First-principles data

When inverse spinel zinc orthostannate (Imma) is calculated with r2SCAN, the phonon free energy at 50 K is 62 meV/atom, the phonon free energy at 100 K is 61 meV/atom, the phonon free energy at 200 K is 52 meV/atom, the phonon free energy at 298 K is 35 meV/atom, the phonon free energy at 600 K is -54 meV/atom and the phonon free energy at 1000 K is -227 meV/atom.

We ran HSE06 + spin-orbit coupling on c-zirconium(IV) nitride and found that its intrinsic Seebeck coefficient at 900 K with DOS scattering is -688 μV K⁻¹.